Calculated properties

PBEsol run on cubic CaZrF6 finished: lowest optical phonon at the zone centre (negative if imaginary) = 30.45 cm⁻¹, mean electronic relative permittivity = 1.987, long-wavelength refractive index (mean over directions) = 1.410, birefringence (extraordinary less ordinary index) = 0.000